DFT results

[DFT (PBEsol)] C54 TiSi2 (Fddd), vacancy-assisted diffusion of substitutional In on Ti sites, path: the lowest for long-range travel along one line (remark: a rival form or path lies close; not checked against measurements): migration volume (positive if pressure raises the barrier) = 8.8 Å³, slope of the migration barrier with tensile biaxial strain in the (001) plane = -152 meV/%, slope of the migration barrier with tensile strain under uniaxial stress along [100] = -59 meV/%
[DD-r²SCAN] 4H-SiC, Ge_i migration, path: the lowest for long-range travel within one plane, charge +2 (remark: a rival form or path lies close; not checked against measurements): migration volume (positive if pressure raises the barrier) = 1.7 Å³, slope of the migration barrier with tensile biaxial strain in the (001) plane = -91 meV/%, slope of the migration barrier with tensile strain under uniaxial stress along [100] (minimum over orientations) = -75 meV/%, slope of the migration barrier with tensile strain under uniaxial stress along [100] (maximum over orientations) = 28 meV/%
[RPBE] Ni, F_i migration, path: the lowest for long-range travel (remark: a loosely converged saddle; this method missed its lab check): migration volume (positive if pressure raises the barrier) = -0.5 Å³, slope of the migration barrier with tensile biaxial strain in the (111) plane (minimum over orientations) = 7 meV/%, slope of the migration barrier with tensile biaxial strain in the (111) plane (maximum over orientations) = 9 meV/%, slope of the migration barrier with tensile strain under uniaxial stress along [100] = 2 meV/%
[hybrid DFT (HSE06)] α-Al2O3, vacancy-assisted diffusion of substitutional F on O sites, path: the lowest for long-range travel, charge +3 (remark: the pair may not be bound; a rival form or path lies close; not checked against measurements): migration volume (positive if pressure raises the barrier) = 2.0 Å³, slope of the migration barrier with tensile biaxial strain in the (001) plane = -81 meV/%, slope of the migration barrier with tensile strain under uniaxial stress along [100] (minimum over orientations) = -64 meV/%, slope of the migration barrier with tensile strain under uniaxial stress along [100] (maximum over orientations) = 12 meV/%
[DFT (PBEsol)] m-HfO2, Mg_i migration, path: the lowest for long-range travel within one plane, charge +2 (remark: a rival form or path lies close; not checked against measurements): migration volume (positive if pressure raises the barrier) = 12.1 Å³, slope of the migration barrier with tensile biaxial strain in the (001) plane = -118 meV/%, slope of the migration barrier with tensile strain under uniaxial stress along [100] = -68 meV/%
[hybrid DFT (HSE06)] Si, Pt_i migration, path: the lowest for long-range travel, charge 0 (remark: an unconfirmed saddle; the same calculation in r2SCAN missed its lab check): migration volume (positive if pressure raises the barrier) = -5.0 Å³, slope of the migration barrier with tensile biaxial strain in the (001) plane (minimum over orientations) = 33 meV/%, slope of the migration barrier with tensile biaxial strain in the (001) plane (maximum over orientations) = 49 meV/%, slope of the migration barrier with tensile strain under uniaxial stress along [110] (minimum over orientations) = 4 meV/%, slope of the migration barrier with tensile strain under uniaxial stress along [110] (maximum over orientations) = 42 meV/%
[DD-r²SCAN] Si2N2O (Cmc21), As_i migration, path: the lowest for long-range travel along one line, charge -1 (remark: a rival form or path lies close; not checked against measurements): migration volume (positive if pressure raises the barrier) = 10.5 Å³, slope of the migration barrier with tensile biaxial strain in the (001) plane = -168 meV/%, slope of the migration barrier with tensile strain under uniaxial stress along [100] = -23 meV/%
[DFT (r2SCAN)] GaSb, H_i migration, path: the lowest for long-range travel, charge +1 (remark: a rival form or path lies close; not checked against measurements): migration volume (positive if pressure raises the barrier) = -5.1 Å³, slope of the migration barrier with tensile biaxial strain in the (001) plane (minimum over orientations) = -5 meV/%, slope of the migration barrier with tensile biaxial strain in the (001) plane (maximum over orientations) = 32 meV/%, slope of the migration barrier with tensile strain under uniaxial stress along [110] (minimum over orientations) = -7 meV/%, slope of the migration barrier with tensile strain under uniaxial stress along [110] (maximum over orientations) = 16 meV/%
[DFT (r2SCAN)] monoclinic ZrO2, Ru_i migration, path: the lowest for long-range travel along one line, charge +4 (remark: a rival form or path lies close; not checked against measurements): migration volume (positive if pressure raises the barrier) = 5.7 Å³
[DFT (r2SCAN)] wurtzite GaN (P63mc), As migration by the interstitial mechanism, path: the lowest for long-range travel within one plane, charge +3 (remark: a rival form or path lies close; not checked against measurements): migration volume (positive if pressure raises the barrier) = 0.5 Å³, slope of the migration barrier with tensile biaxial strain in the (001) plane = -193 meV/%, slope of the migration barrier with tensile strain under uniaxial stress along [100] (minimum over orientations) = -127 meV/%, slope of the migration barrier with tensile strain under uniaxial stress along [100] (maximum over orientations) = -26 meV/%
[DD-r²SCAN] AlN, vacancy-assisted diffusion of substitutional S on N sites, path: the lowest for long-range travel within one plane, charge +2 (remark: the pair may not be bound; a rival form or path lies close; not checked against measurements): migration volume (positive if pressure raises the barrier) = 2.4 Å³, slope of the migration barrier with tensile biaxial strain in the (001) plane = -46 meV/%, slope of the migration barrier with tensile strain under uniaxial stress along [100] (minimum over orientations) = -84 meV/%, slope of the migration barrier with tensile strain under uniaxial stress along [100] (maximum over orientations) = 102 meV/%
[DFT (r2SCAN)] Mo (Im-3m), Ni migration by the vacancy mechanism, path: the lowest for long-range travel, on Mo's site, paired with a vacancy of Mo (remark: the same calculation in PBEsol missed its lab check): migration volume (positive if pressure raises the barrier) = -0.4 Å³, slope of the migration barrier with tensile biaxial strain in the (110) plane (minimum over orientations) = -44 meV/%, slope of the migration barrier with tensile biaxial strain in the (110) plane (maximum over orientations) = 44 meV/%, slope of the migration barrier with tensile strain under uniaxial stress along [100] (minimum over orientations) = -17 meV/%, slope of the migration barrier with tensile strain under uniaxial stress along [100] (maximum over orientations) = 14 meV/%
[DFT (r2SCAN)] Au, vacancy-assisted diffusion of substitutional Pt on Au sites, path: the lowest for long-range travel (remark: a rival form or path lies close; the same calculation in PBEsol missed its lab check): migration volume (positive if pressure raises the barrier) = 3.2 Å³, slope of the migration barrier with tensile biaxial strain in the (111) plane (minimum over orientations) = -26 meV/%, slope of the migration barrier with tensile biaxial strain in the (111) plane (maximum over orientations) = -8 meV/%, slope of the migration barrier with tensile strain under uniaxial stress along [100] (minimum over orientations) = -60 meV/%, slope of the migration barrier with tensile strain under uniaxial stress along [100] (maximum over orientations) = 27 meV/%
[DFT (PBEsol)] bixbyite In2O3 (Ia-3), vacancy-assisted diffusion of substitutional S on O sites, path: the lowest for long-range travel, charge +2 (remark: a rival form or path lies close; not checked against measurements): migration volume (positive if pressure raises the barrier) = 8.3 Å³, slope of the migration barrier with tensile biaxial strain in the (001) plane (minimum over orientations) = -127 meV/%, slope of the migration barrier with tensile biaxial strain in the (001) plane (maximum over orientations) = -40 meV/%, slope of the migration barrier with tensile strain under uniaxial stress along [110] (minimum over orientations) = -106 meV/%, slope of the migration barrier with tensile strain under uniaxial stress along [110] (maximum over orientations) = 37 meV/%
[RPBE] alpha-Ti (P63/mmc), F migration by the interstitial mechanism, path: the lowest for long-range travel (remark: the same calculation in PBEsol missed its lab check): migration volume (positive if pressure raises the barrier) = 5.5 Å³, slope of the migration barrier with tensile biaxial strain in the (001) plane = -55 meV/%, slope of the migration barrier with tensile strain under uniaxial stress along [100] (minimum over orientations) = -20 meV/%, slope of the migration barrier with tensile strain under uniaxial stress along [100] (maximum over orientations) = -15 meV/%
[DFT (r2SCAN)] CuAu-type In0.5Ga0.5As, Ti_i migration, an ordered alloy, path: the lowest for long-range travel within one plane, charge +2 (remark: a rival form or path lies close; not checked against measurements): migration volume (positive if pressure raises the barrier) = 12.2 Å³, slope of the migration barrier with tensile biaxial strain in the (001) plane = -30 meV/%, slope of the migration barrier with tensile strain under uniaxial stress along [100] of the tetragonal cell (minimum over orientations) = -19 meV/%, slope of the migration barrier with tensile strain under uniaxial stress along [100] of the tetragonal cell (maximum over orientations) = -11 meV/%
[DFT (PBEsol)] hexagonal La2O3, H_i migration, path: the lowest for long-range travel within one plane, charge +1 (remark: a rival form or path lies close; not checked against measurements): migration volume (positive if pressure raises the barrier) = -0.4 Å³, slope of the migration barrier with tensile biaxial strain in the (001) plane = 121 meV/%, slope of the migration barrier with tensile strain under uniaxial stress along [100] (minimum over orientations) = 15 meV/%, slope of the migration barrier with tensile strain under uniaxial stress along [100] (maximum over orientations) = 42 meV/%
[DFT (r2SCAN)] Ge, Pd_i migration, path: the lowest for long-range travel, charge 0 (remark: this method missed its lab check): migration volume (positive if pressure raises the barrier) = -2.9 Å³, slope of the migration barrier with tensile biaxial strain in the (001) plane (minimum over orientations) = 17 meV/%, slope of the migration barrier with tensile biaxial strain in the (001) plane (maximum over orientations) = 18 meV/%, slope of the migration barrier with tensile strain under uniaxial stress along [110] (minimum over orientations) = -1 meV/%, slope of the migration barrier with tensile strain under uniaxial stress along [110] (maximum over orientations) = 19 meV/%
[DFT (PBEsol)] wurtzite ZnO (P63mc), Ga migration by the vacancy mechanism, path: the lowest for long-range travel within one plane, on Zn's site, paired with a vacancy of Zn, charge -1 (remark: a rival form or path lies close; not checked against measurements): migration volume (positive if pressure raises the barrier) = -5.7 Å³, slope of the migration barrier with tensile biaxial strain in the (001) plane = 95 meV/%, slope of the migration barrier with tensile strain under uniaxial stress along [100] (minimum over orientations) = -8 meV/%, slope of the migration barrier with tensile strain under uniaxial stress along [100] (maximum over orientations) = 83 meV/%
[DFT (PBEsol)] MgO, vacancy-assisted diffusion of substitutional Ni on Mg sites, path: the lowest for long-range travel, charge -2 (remark: a rival form or path lies close; not checked against measurements): migration volume (positive if pressure raises the barrier) = 5.6 Å³
[DFT (PBEsol)] ordered Hf0.5Zr0.5O2 (Pc), Cr_i migration, an ordered alloy, path: the lowest for long-range travel along one line, charge 0 (remark: a change of spin could lower the barrier; a rival form or path lies close; not checked against measurements): migration volume (positive if pressure raises the barrier) = 3.9 Å³
[DFT (PBEsol)] C (Fd-3m), Zr_i migration, path: the lowest for long-range travel, charge 0 (remark: depends on the cell's size; the same calculation in r2SCAN missed its lab check): migration volume (positive if pressure raises the barrier) = -0.9 Å³, slope of the migration barrier with tensile biaxial strain in the (001) plane (minimum over orientations) = -262 meV/%, slope of the migration barrier with tensile biaxial strain in the (001) plane (maximum over orientations) = 524 meV/%, slope of the migration barrier with tensile strain under uniaxial stress along [110] (minimum over orientations) = -358 meV/%, slope of the migration barrier with tensile strain under uniaxial stress along [110] (maximum over orientations) = 305 meV/%
[DFT (PBEsol)] alpha-quartz SiO2 (P3221), Au_i migration, path: the lowest for long-range travel along one line, charge -1 (remark: a rival form or path lies close; not checked against measurements): migration volume (positive if pressure raises the barrier) = -4.3 Å³, slope of the migration barrier with tensile biaxial strain in the (001) plane = 28 meV/%, slope of the migration barrier with tensile strain under uniaxial stress along [100] (minimum over orientations) = -20 meV/%, slope of the migration barrier with tensile strain under uniaxial stress along [100] (maximum over orientations) = 28 meV/%
[DFT (r2SCAN)] rock-salt TiC (Fm-3m), B migration by the vacancy mechanism, path: the lowest for long-range travel, on C's site, paired with a vacancy of C (remark: a rival form or path lies close; not checked against measurements): migration volume (positive if pressure raises the barrier) = 4.4 Å³, slope of the migration barrier with tensile biaxial strain in the (001) plane (minimum over orientations) = -165 meV/%, slope of the migration barrier with tensile biaxial strain in the (001) plane (maximum over orientations) = -77 meV/%, slope of the migration barrier with tensile strain under uniaxial stress along [100] (minimum over orientations) = -71 meV/%, slope of the migration barrier with tensile strain under uniaxial stress along [100] (maximum over orientations) = 0 meV/%